Computed values

amorphous Al2O3 with 7.2 OH per nm², reaction Si2H6 → SiH2(SiH3)* + H* (with one of the surface's OH pulled off it and onto the Si, so that the unit has no bond to the surface), 1.11 nm² cell, gas at 10 Pa; transition-state theory on HSE06-D3(BJ)//r²SCAN+rVV10 (remark: r2SCAN+rVV10 missed its lab check on sticking probabilities; a lower path may exist; includes a surface proton's move; one patch of a glass that a learned potential made; the saddle may be that of another motion; the slab has a lower form; with estimated vibrations); log10 of the first-order rate constant for reaction of the adsorbed species, in s⁻¹, at 250 °C: -1.3